DFT results

Compound, System, Theory, Remark, E_ads (negative for stable adsorption) [eV]
"octafluorocyclobutane adsorbed on hydroxylated monoclinic HfO2(-111), with 2.3 terminal OH and 2.3 bridging OH per nm²", "non-dissociative adsorption, θ = 0.76 nm⁻²", r²SCAN+rVV10, not checked against measurements, -0.66